Simulation summary

BiCsRbTl, (010) slab, ~9 Å thick, indexed on the ordered crystal's axes | GGA-PBEsol | work function 2.33 eV
tetragonal CoFe$_6$NiPt$_2$ in P4mm, #99 | SevenNet-l3i5 (machine-learned potential) | formation energy -0.16 eV/atom
monoclinic Cd$_3$Hg$_2$Se$_6$Zn in Pm, #6, antimony incorporated on the selenium sublattice (Sb$_{\mathrm{Se}}$) (site 5 of 6), 1 of 12 replaced | LC-ωPBE (remark: doubtful: the run may have ended in a false, metastable or unconverged electronic or spin state) | calculated widest gap near the Fermi level 1.404 eV | calculated gap between filled and empty levels 0.000 eV | net spin moment of the cell 0.000 μB | largest spin moment on one atom 0.001 μB
PtNi2Si3 in R3m, Sn substituting for Si (site 1 of 3), 1 in 12 | HISS | density of states within about 0.4 eV of the Fermi level 0.284 states/eV per atom
AlLaMgNi, (110) slab, about 8 Å thick, orientation given in the ordered crystal's axes, with indium in place of the outermost aluminum | GGA-PBEsol | density of states within about 0.2 eV of the Fermi level 0.785 states/eV per atom
monoclinic As$_2$Rh in P2$_1$/c, #14, (001) facet, 5.6-Å-thick slab | GGA-PBEsol | work function 4.77 eV
Fe4PdNi5 in Pmmm | PBEsol+DMFT | largest lasting moment of a d shell in the paramagnet 2.335 μB | largest instantaneous moment of a d shell 2.638 μB
orthorhombic AlCoTi in Cmcm, #63, (100) facet, 7.7-Å-thick slab | DFT-LDA | density of states within about 0.2 eV of the Fermi level 0.620 states/eV per atom
tetragonal Co$_2$Ga$_3$Mn in P4/mmm, #123 | HSEsol | net magnetic moment 0.55 μB/atom
orthorhombic AgGePd$_2$Si$_2$Y$_3$ in Amm2, #38 | MS-B86bl | density of states within about 0.4 eV of the Fermi level 0.481 states/eV per atom
trigonal ordered Cs$_{0.5}$K$_{0.5}$NaTe in P$\bar{3}$m1, #164, (10$\bar{1}$0) facet, 13.9-Å-thick slab | HSE | electron affinity 2.48 eV
trigonal B$_2$V in P$\bar{3}$m1, #164, tellurium incorporated on the boron sublattice (Te$_{\mathrm{B}}$), 1 of 36 replaced | r²SCAN | substitution energy 12.03 eV